Task: estimate the PBE result for cubic Pr<sub>3</sub>Co<sub>6</sub>Cd<sub>2</sub> [Im-3m].
Answer: unit-cell edge length a 9.326 Å

Task: estimate the HSEsol result for tetragonal Pb<sub>2</sub>HfTiO<sub>6</sub> [P4/mmm] (remark: doubtful: the step to a band edge, which was taken from another method's bands, may not hold here).
Answer: theoretical band gap 3.5 eV

Q: What does GFN1-xTB (tight binding) give for rhombohedral ZrSi<sub>5</sub>N<sub>8</sub> [R-3m]?
A: The elastic constant C<sub>13</sub> is 139.1 GPa, the elastic constant C<sub>33</sub> is 440.7 GPa, the elastic constant C<sub>44</sub> is 139.1 GPa, the Voigt-Reuss-Hill Poisson ratio ν<sub>VRH</sub> is 0.232, the polycrystalline P-wave velocity is 9.943 km/s and the isotropic aggregate V<sub>S</sub> is 5.876 km/s.

Task: estimate the PBE result for monoclinic Ta<sub>3</sub>NbO<sub>10</sub> [Pm] (-0.5% [010] uniaxial strain).
Answer: theoretical minimum vertical band gap 2.619 eV

Task: estimate the CHGNet 0.3.0+D3(BJ) (machine-learned potential) result for orthorhombic W<sub>3</sub>MoSe<sub>8</sub> [Imm2] ((001) plane strained biaxially by +1%, remaining dimensions unchanged).
Answer: energy relative to the unstrained structure 1.531 meV/atom and ⟨σ<sub>∥</sub>⟩ (tension positive) 1.183 GPa

When Mg2SnO4 (Fd-3m) is measured, the density is 4.74 g/cm³ and a = 8.6 Å (H1_1 (spinel type), diffraction).
Q: What does PBE give for normal spinel magnesium orthostannate?
A: The ρ is 4.712 g/cm^3, the average nearest-neighbour interatomic distance is 2.024 Å, the unit-cell edge length a is 8.672 Å and the Sn-site bond length averaged over the 4 nearest neighbours is 1.993 Å.

Q: What does PBE give for NiAuIn2 [P2/m] (+1.5% biaxial strain in the (100) plane, other dimensions held) (remark: doubtful)?
A: The energy relative to the unstrained structure is 5.357 meV/atom.

Task: estimate the LDA result for rhombohedral MgZnO<sub>2</sub> [R-3m] (+2.4% axial strain along [0001] at fixed cross-section).
Answer: CBM effective mass 0.25 m_0

Q: What does LDA give for tetragonal RuNi [P4/mmm] (+1.5% [100] uniaxial strain)?
A: The lowest Γ-point phonon frequency excluding acoustic modes (imaginary reported as negative) is 184.3 cm-1.

Task: estimate the RPBE result for a free-standing 2D crystal of CrGaS<sub>2</sub>Br<sub>2</sub>.
Answer: magnetic moment 0.5 μB per atom

In the lab, MoIr (Pmma) shows a band gap of 0 eV (a metal, no gap).
Task: estimate the PBEsol result for hexagonal MoIr [P-6m2].
Answer: theoretical band gap 0.0 eV

Task: estimate the rev-vdW-DF2 result for tetragonal MgSn<sub>3</sub>O<sub>4</sub> [P4mm].
Answer: atomic volume 18 Å³ per atom

Task: estimate the PBE+U result for monoclinic PbFe<sub>4</sub>O<sub>7</sub> [C2/c].
Answer: atomic volume 16 Å³ per atom

Task: estimate the PBEsol result for monoclinic Pb<sub>8</sub>S<sub>3</sub>Se<sub>5</sub> [Pm] (remark: doubtful: the gap is so narrow that the bands may be inverted).
Answer: hole effective mass (harmonic mean over directions) 0.105 m_0

Task: estimate the PBE result for Ga3PAsSb [Imm2].
Answer: unit-cell edge length a 4.120 Å, cell parameter along the b axis 4.121 Å, cell parameter along the c axis 17.44 Å, ρ 4.899 g/cm^3 and average nearest-neighbour interatomic distance 2.493 Å

Q: What does PBEsol give for tetragonal SnPbGe<sub>2</sub> [P-4m2] (-3% [001] uniaxial strain) (remark: doubtful: the k-mesh, or the interpolation on it, may be too coarse)?
A: The density of states at the Fermi energy is 0.114 states/eV per atom.

Q: What does HSE06@PBE give for BiInSe2Te [R3m]?
A: The theoretical band gap is 0.7 eV.

Q: What does CHGNet 0.3.0 (machine-learned potential) give for alpha-rhombohedral boron (sheared by +3.6% between the [1-100] and [0001] axes)?
A: The energy relative to the unstrained structure is 2.859 meV/atom and the shear stress σ<sub>s</sub> is 3.245 GPa.

Q: What does PBEsol give for trigonal Pt<sub>2</sub>HgTe<sub>3</sub> [P-3m1] ((0001) in-plane biaxial strain of -3%)?
A: The atomic volume is 24 Å³ per atom.

Task: estimate the rSCAN result for tetragonal ScSi<sub>2</sub>TaO<sub>8</sub> [I-4m2] ((110) in-plane biaxial strain of +1.5%).
Answer: theoretical band gap 4.0 eV

Q: What does PBE give for spinel tricobalt tetrasulfide?
A: The density of states N(E) averaged over approximately E<sub>F</sub> ± 0.4 eV is 0.665 states/eV per atom.

Task: estimate the SevenNet-l3i5 (machine-learned potential) result for trigonal Ga<sub>2</sub>AlAs<sub>3</sub> [P3m1].
Answer: lowest Γ-point phonon frequency excluding acoustic modes (imaginary reported as negative) 57.97 cm-1

Task: estimate the rSCAN result for a free-standing 2D crystal of ZrSSe (remark: doubtful).
Answer: ionization energy 6.1 eV

Q: What does EAM (force field) give for orthorhombic CoCu<sub>3</sub> [Pmmm]?
A: The Voigt–Reuss–Hill shear modulus is 55.34 GPa, the VRH Young's modulus is 145.5 GPa, the Voigt-Reuss-Hill Poisson ratio ν<sub>VRH</sub> is 0.314, the polycrystalline P-wave velocity is 4.794 km/s, the isotropic aggregate V<sub>S</sub> is 2.495 km/s and the Debye temperature Θ<sub>D</sub> from the average sound velocity is 366.6 K.